Calculated properties

[r²SCAN+D3(BJ)] ordered HgSe0.4Te0.6 (R3m): calculated band gap = 0.0 eV
[PET-MAD-S 1.6 (machine-learned potential)] Al2WO6 (P-31m), at 2.5 GPa: mean lattice thermal conductivity at 300 K = 23.14 W/(m K), lattice thermal conductivity across the c axis at 300 K = 21.99 W/(m K), lattice thermal conductivity along the c axis at 300 K = 25.42 W/(m K), mean lattice thermal conductivity at 300 K with a single isotope of each element = 23.38 W/(m K)
[MACE-MPA-0 (machine-learned potential)] CaAuRuSi2 (I-4m2): lowest optical phonon at the zone centre (negative if imaginary) = 102.6 cm⁻¹
[r²SCAN+D3(BJ)] In2Sb2S3Se3 (R3m), (0001)-plane biaxial strain: -2%: energy relative to the unstrained cell = 7.465 meV/atom, mean in-plane stress, positive in tension = -2.458 GPa
[PET-OMAD-S (machine-learned potential)] CaTe (P63/mmc): mean lattice thermal conductivity at 300 K = 6.075 W/(m K), lattice thermal conductivity across the c axis at 300 K = 3.949 W/(m K), lattice thermal conductivity along the c axis at 300 K = 10.33 W/(m K), mean lattice thermal conductivity at 300 K with a single isotope of each element = 6.229 W/(m K)
[PET-OMAD-S (machine-learned potential)] Rb2TeO3 (P321), +1.5% biaxial strain in the (0001) plane, other dimensions held: energy relative to the unstrained cell = 1.835 meV/atom, mean in-plane stress, positive in tension = 0.827 GPa
[rev-vdW-DF2] RbCsCaH4 (I4mm): energy of formation = -0.4 eV/atom
[PBEsol] Ti4Se5 (I4/m): density of states within about 0.2 eV of the Fermi level = 0.824 states/eV per atom
[PBEsol] WMo5 (Cmmm): electron-phonon coupling constant λ = 0.398, electrons' mean free path at 300 K = 12.57 nm
[PBEsol] Hf3NbCN3 (Pm-3m): volume = 11 Å³/atom
[mBJ] Pb4CdTe3Se2 (C2/m) (remark: doubtful): hole mass (harmonic mean over directions) = 0.253 m_e
[r2SCAN] IrNiCu2 (Pmm2): density of states within about 0.2 eV of the Fermi level = 1.135 states/eV per atom, mean Fermi velocity = 2.509 10⁵ m/s, Drude plasma energy (mean over directions) = 5.002 eV, resistivity times mean free path, ρλ (mean over directions) = 7.702 10⁻¹⁶ Ω m²
[rMS-RPBEl] Ti3Te5Se (R3) (remark: doubtful: it includes the strain energy of another functional's geometry): energy of formation = -0.8 eV/atom
[PBEsol] CsGdO2 (P63/mmc): density = 7.231 g/cm³, mean distance to the nearest neighbour = 2.519 Å, lattice constant a = 3.556 Å, lattice constant c = 13.51 Å, mean distance from the Gd site to its 6 nearest neighbours = 2.345 Å
[r2SCAN] Li5InO4 (C2/m): mean distance from the In site to its 4 nearest neighbours = 2.083 Å
[optB88-vdW] CaY2Ru (P4/mmm) (remark: doubtful): mean Fermi velocity = 2.500 10⁵ m/s